Calculated properties

Crystal  Symmetry  System  Functional  Remark  Result
the gas-phase reaction Si(OiPr)4 + H2O → Si(OH)(OiPr)3 + iPrOH  -  -  transition-state theory on ωB97M-V//PBE0-D3(BJ)  not checked against measurements; the barrier from the reactants' complex may be much higher  log10 of the rate per molecule in s⁻¹ at a co-reactant partial pressure of 100 Pa and 200 °C -8.5; log10 of the rate per molecule in s⁻¹ at a co-reactant partial pressure of 100 Pa and 300 °C -6.7; log10 of the rate per molecule in s⁻¹ at a co-reactant partial pressure of 100 Pa and 400 °C -5.5
amorphous SiO2  -  reaction Si-O + H2S → Si-SH + H-O of one molecule with one Si-O bond, at the bond with the lowest transition state found  rev-vdW-DF2 on r2SCAN+rVV10 geometries  barely checked against measurements; a learned potential made the glass; probably about 0.2 eV too low, to judge by coupled cluster on molecules  reaction barrier measured from the molecule's most stable state beside the bond 1.26 eV
single Cu atom on freestanding graphene with a H-terminated four-atom hole (one C and its three neighbours), one H on each of 6 rim atoms  -  -  HSE06+rVV10 on r2SCAN+rVV10 geometries  the same calculation in r2SCAN+rVV10 missed its lab check  depth of the deepest binding site below the free-atom energy (positive if bound) 1.33 eV; energy at the penetration transition state, referenced to the free atom -0.33 eV; ΔE_min (ref. adatom on pristine sheet) -1.08 eV; saddle-point energy for permeation through the sheet, relative to an adatom on the pristine sheet -0.08 eV
amorphous InGaZnO4 generated with a cooling rate of 270 K/ps  -  O atom (bonded to 2 In and 1 Ga; 3.76 Å from the defect) at an O vacancy (charge +2; the missing O was bonded to 2 In, 1 Ga and 1 Zn; nearest metals In at 2.3 Å, Zn at 2.5 Å, In at 3.0 Å, Ga at 3.3 Å and Ga at 3.4 Å)  r2SCAN meta-GGA  not checked against measurements; a learned potential made the glass; includes a lasting rearrangement of the glass; without the cell's charged background, about 0.2 eV higher per unit of positive charge; with the core hole its sign may differ  ΔEB(O 1s, initial state) with respect to the pristine-film O average -0.22 eV; initial-state O 1s core-level binding energy shift relative to the same atom in the defect-free structure 0.15 eV
H-terminated Si0.5Ge0.5(100)-(2×1) surface with one H per dimer atom  -  etch step (*Ge)SiF3 + HF(g) → *GeH + SiF4(g) (HF breaking the last Si-Ge back bond; once the site has reacted with 2 HF), initial bond lengths at one Si site: Si–F 1.58, 1.59, 1.59 Å, Si–Ge 2.37 Å, cell area 1.22 nm²  transition-state theory on rev-vdW-DF2//r2SCAN+rVV10  r2SCAN+rVV10 missed its lab check on barriers; one random arrangement of the alloy  log10 of the reaction rate per free site (s⁻¹) from the gas at 1 Torr and 25 °C -16.1; log10 of the reaction rate per free site (s⁻¹) from the gas at 1 Torr and 250 °C -8.1; log10 of the reaction rate per free site (s⁻¹) from the gas at 1 Torr and 600 °C -3.7; log10 of the unimolecular rate constant in s⁻¹ at 25 °C, adsorbed state to transition state -9.9; log10 of the unimolecular rate constant in s⁻¹ at 250 °C, adsorbed state to transition state -0.7
Al2Y  Fd-3m  Al monovacancy (V_Al)  PBEsol + dilute-defect thermodynamics with r2SCAN vibrations  the same calculation in r2SCAN missed its lab check on diffusion in compounds  log10 of the equilibrium defect site fraction (per lattice site) at 400 °C, on-stoichiometry -11.6; log10 ceq (per lattice site) at 400 °C, Al-rich by 0.2 at.% -14.4; log10 ceq (per lattice site) at 400 °C, Y-rich by 0.2 at.% -8.7
isolated system of one neutral chlorine atom and one neutral titanium atom  -  lowest electronic state found, relative to the separated-atom limit  scalar-relativistic r2SCAN  not checked against measurements; r2SCAN's free Ti atom has a configuration that isn't the lowest in CCSD(T)  interatomic potential at 1.4 Å 11.51 eV; interatomic potential at 1.5 Å 5.862 eV; interatomic potential at 1.6 Å 2.011 eV; interatomic potential at 1.8 Å -2.283 eV; interatomic potential at 2 Å -4.173 eV
amorphous HfO2 with 6.7 OH/nm²  -  reaction AlMe2(OiPr) → AlMe(OiPr)* + Me* (AlMe2(OiPr) = isopropoxodimethylaluminium), surface cell area 1.19 nm²  HSE06-D3(BJ)//r2SCAN+rVV10  r2SCAN+rVV10 missed its lab check on barriers; one patch of a glass that a learned potential made  ETS − E(separated reactants) -1.98 eV
clean Al(111) surface  -  F atom (in F5W; bonded to W; one of 3 alike) of reacted WF6 (split into F5W (on Al) and F (on Al)), θ = 0.91 nm⁻²  PBEsol ΔSCF on r2SCAN+rVV10 geometries  its lab check passed, but had no case like this; other products may be lower  fluorine 1s electron binding energy below the Fermi level after calibration against a single experimental peak 684.38 eV
SiH3SiHSiH3(ads) on (Ni,Si)-terminated NiSi(111) (Si precoverage = 2.6 atoms/nm²)  -  supercell area of 1.16 nm²  RPBE//rev-vdW-DF2  the same calculation in rev-vdW-DF2 missed its lab check on clean surfaces  E_f (vs. SiH4(g), H2(g)) -0.01 eV; ΔΔE_ads vs. clean surface (positive = weaker binding) 0.30 eV
Ta (tantalum)  P42/mnm  interstitial Co diffusion  RPBE on r2SCAN geometries  not checked against measurements; activation energies built on it missed their lab check  Em (3D) 1.07 eV
amorphous Ga2O3  -  H atom (neighbours Ga at 1.57 Å (which has 4 O); nearest O at 2.27 and 2.41 Å) at interstitial H (charge -1; as H on metal; nearest metals Ga at 1.6 Å, Ga at 2.3 Å, Ga at 2.6 Å, Ga at 2.7 Å and Ga at 3.1 Å)  LAK on r2SCAN geometries  such values missed their lab check, which had only other elements; a learned potential made the glass; usually not the lowest form at this charge; includes a lasting rearrangement of the glass  C_Q (e²qQ/h) of ²H 0.073 MHz; quadrupolar asymmetry 0.18
SiCl3CH3 adsorbed on the Ni (111) facet  -  -  RPBE//rev-vdW-DF2  the same calculation in rev-vdW-DF2 missed its lab check  energy of adsorption (negative = exothermic) 0.37 eV; reaction energy of formation from gaseous CH4, SiH4, HCl and H2 -1.59 eV
H2SO4-promoted Si–N hydrolysis of the silicon nitride model cluster Si(NH2)3-NH2 in water  -  3 additional explicit water molecules, 1 M preassociated etchant, associative pathway  ωB97M-V/C-PCM//B3LYP-D4  this method missed its lab check; the change with temperature is unreliable; ωB97M-V's Si-N barriers are far below those from measured etch rates  log10 k (Eyring, per bond, k in s⁻¹, 80 °C, 1 M preassociated etchant) 6.8; log10 k (Eyring, per bond, k in s⁻¹, 160 °C, 1 M preassociated etchant) 8.1
gas-phase dissociative ionization e⁻ + VMe3 → VMe2 + CH3⁺ + 2 e⁻  -  -  CCSD(T)//ωB97X-D3(BJ)  not checked against measurements  thermochemical reaction threshold ΔE(0 K) 12.15 eV
(10-10)-cut slab of B4 (wurtzite, P63mc) AlN with 6 cationic layers and vacuum on both sides  -  2 by 1 cell, each surface having taken up 3 HF for every 31 Å²  LDA on r2SCAN+rVV10 geometries  not checked against measurements  γ_surf (mean of both faces, relative to the crystal and free HF at 0 K) -1.70 J/m2; ΔE vs. bulk WZ (P63mc) + free HF at 0 K -273.0 meV per cation; total-energy change on adsorption per HF added to the pristine slab (negative if stabilizing) -2.672 eV
diamond cubic Si  Fd-3m  Ga on Si's site next to interstitial C, net spin 1 μB at charge 0 and 0 μB at charge -1, in a metastable form at charge -1  r2SCAN meta-GGA  such barriers missed their lab check, and real ones can be far lower  height of the crossing point above the initial-state minimum in the configuration coordinate diagram, electron capture at q = 0 0.01 eV; Marcus electron-capture barrier, q = 0 0.01 eV; hole capture barrier from Marcus theory (initial charge state -1) 2.15 eV
bare Cu(100)  -  ordered monolayer of the alkyne C14H26 (R-C≡CH → RCC* + ½ H2, R = dodecyl), 3.94 molecules per nm², 1 per cell  optB88-vdW on rev-vdW-DF2 geometries  not checked against measurements; noisy by about 0.05 eV  substrate workfunction (WF) before SAM deposition 4.87 eV
Al3Ta  I4/mmm  (103) surface, outer planes as cut: Al/Al/Ta/Al at depths of 0.0/0.6/1.1/1.7 Å, axes: 3.8 × 3.8 × 8.6 Å  rev-vdW-DF2  not checked against measurements  γ_surf (at mid-range chemical potentials) 2.10 J/m2; γ_surf (Al-poor limit) 2.15 J/m2; γ_surf (Al-rich limit) 2.04 J/m2
TaSi2 (tantalum disilicide)  P6222  Cu on the Si site (Cu_Si)  PBEsol on r2SCAN geometries  not checked against measurements  dissolution energy of Cu with elemental bulk Cu and Si as reference states 0.92 eV
reaction Ni(dmap)2* → Ni(CH3N(CH2)CH2CH(CH3)O)(dmap)* + H* on Ni-terminated δ-Ni2Si(100) (axes b < a < c)  -  dmap: 1-dimethylamino-2-propoxide  harmonic transition-state theory on RPBE//rev-vdW-DF2  -  log10 of the forward rate constant in s⁻¹ at 200 °C 1.2; log10 of the forward rate constant in s⁻¹ at 300 °C 3.3; log10 of the forward rate constant in s⁻¹ at 400 °C 4.7; log10 of the backward rate constant in site⁻¹ s⁻¹ at 300 °C and unit coverages 2.8; log10 of the reaction probability per gas-surface collision at 300 °C -12.7
amorphous In-Ga-Zn oxide (In:Ga:Zn = 3:1:1)  -  O atom (bonded to 3 In and 1 Ga; 2.87 Å from the defect) at an O vacancy holding one H (charge -1; as H on metal; the missing O was bonded to 3 In; nearest metals In at 1.8 Å, In at 1.9 Å, In at 2.1 Å, Ga at 3.5 Å and In at 3.7 Å)  r2SCAN meta-GGA  such values missed their lab check; a learned potential made the glass; it may ionize in a larger cell; metals trap two of the electrons, and in HSE06 such forms are almost never as stable as charge +1  C_Q(¹⁷O) 2.16 MHz; quadrupolar asymmetry 0.24
strontium-doped HfO2 in the polar Pca2_1 phase, Sr on 3.12% of cation sites with compensating V_O on 1.56% of O sites  -  biaxially strained (+2%) (111) film, single Hf31SrO63 SQS, coherent polarization reversal through the tetragonal structure  r2SCAN+rVV10  not checked against measurements; the tetragonal structure is no minimum here, so the path may pass by others  polarization switching barrier 51.3 meV per formula unit; ΔE(reversed − initial), same dopant site occupancy 19.7 meV per formula unit; ferroelectric polarization Ps along c, half of the total reversal 2P_s 44.0 μC cm⁻²; spontaneous polarization Ps perpendicular to the film plane 25.0 μC cm⁻²
gaseous PbI4  -  name: lead tetraiodide  ωB97M-V//ωB97X-D3(BJ)  -  E(cation, optimized) − E(cation, neutral geometry) -0.69 eV; E(anion//anion) − E(anion//neutral) -0.84 eV